Calculated properties

| Formula | System | Method | Remark | TS bond length of the new W-N bond [angstrom] | TS bond length of the scissile N-H bond [angstrom] | TS bond length of the scissile W-F bond [angstrom] | Lower limit of the transition-state imaginary vibrational frequency [1/cm] |
|---|---|---|---|---|---|---|---|
| (10-10) surface of β-Si3N4 covered with NH2 (4.5 nm⁻²) and NH (4.5 nm⁻²) | reaction N-H* + WF6 → N-WF5* + HF (first ligand exchange), simulation cell of area 1.32 nm² | r2SCAN+rVV10 | other bonds change too | 1.87 | 1.23 | 2.38 | 736 |